Calculated properties

low (α) cristobalite SiO₂(101) with 4.9 nm⁻² single silanols, after Cl substitution of 4.9 nm⁻² OH (1.63 nm² supercell) was studied in r²SCAN+rVV10, where its mean Bader charge (added Cl bonded to 1 Si) equals -0.78 e and its mean Cl-Si bond length (added Cl bonded to 1 Si) equals 2.018 Å.

Within scalar-relativistic r²SCAN, an isolated pair of neutral Ca and Pd atoms (lowest electronic state found, classical scattering by the repulsive part of the potential, by centre-of-mass energy) (remark: not checked against measurements) is found to have a momentum-transfer cross section (at 100 eV) of 3.85 Å², a momentum-transfer cross section (at 300 eV) of 2.42 Å², a momentum-transfer cross section (at 1000 eV) of 1.34 Å² and a momentum-transfer cross section (at 3000 eV) of 0.673 Å².